LiCoF4 [P21/c], -2% uniaxial strain along [010]
functional: PBE
magnetic moment: 0.00 Bohr magnetons per atom

HfTiV2O8 [Pm], +2.4% biaxial strain in the (010) plane
functional: PBE+U
magnetic moment: 0.17 Bohr magnetons per atom

RuFe [Pm-3m]
functional: LDA
magnetic moment: 1.41 Bohr magnetons per atom

trigonal NbMo2ReS8 [#156], -1.5% isotropic strain within the (0001) plane
functional: r2SCAN+rVV10
magnetic moment: 0.05 Bohr magnetons per atom

orthorhombic ordered Na0.5Li0.5MnS2 [#25], +0.5% isotropic strain within the (001) plane
functional: vdW-DF2
remark: not the ground state
magnetic moment: 0.99 Bohr magnetons per atom

Y2Mn3Sb3O14 [C2/m]
functional: r²SCAN
magnetic moment: 0.18 Bohr magnetons per atom

rhombohedral Bi2AlFeO6 [#146], using the Bi2RuFeO6 cell parameters
functional: PBEsol
magnetic moment: 0.50 Bohr magnetons per atom

monoclinic CoNiI4 [#12]
functional: vdW-DF-C09
magnetic moment: 0.48 Bohr magnetons per atom

cubic Fe [#225], +3% isotropic strain within the (110) plane
functional: PBEsol
magnetic moment: 0.85 Bohr magnetons per atom
measured: unstrained Fe (Im-3m): saturation moment per atom 2.22 μB (from saturation magnetisation)

MoSi3O8 [P-4m2], at 12 GPa
functional: PBE
magnetic moment: 0.03 Bohr magnetons per atom

A-type Eu2O3 [#164]
functional: LDA
magnetic moment: 2.40 Bohr magnetons per atom

hexagonal CoPd3 [#194]
functional: SCAN
magnetic moment: 0.79 Bohr magnetons per atom
measured: CoPd3 (phase not stated): saturation moment per atom 0.85 μB (extrapolated to 0 K and infinite field, magnetic induction)

trigonal Fe2Ni [#164]
functional: PBE
magnetic moment: 1.94 Bohr magnetons per atom

cubic Ru3HgC [#221]
functional: PBE
magnetic moment: 0.15 Bohr magnetons per atom

orthorhombic Cr2RuBC [#58]
functional: PBE
magnetic moment: 0.00 Bohr magnetons per atom

CdFe2F8 [I422]
functional: r²SCAN
magnetic moment: 0.00 Bohr magnetons per atom